Crystal	Symmetry	Functional	Result
Au-Ag-Sn-Bi compound Au3Ag6Sn2Bi	P3m1	PET-OMat-S (machine-learned potential)	energy of formation 0.0 eV/atom
C3H3ClN2O3	P21/m	r2SCAN+D3(BJ)	volume 11 Å³/atom
Ta-Pt-Cu compound TaPt2Cu	P4/mmm	M06-SX	calculated band gap 0.0 eV
RuCoCu2Al6	P3m1	r2SCAN	density of states within about 0.2 eV of the Fermi level 0.336 states/eV per atom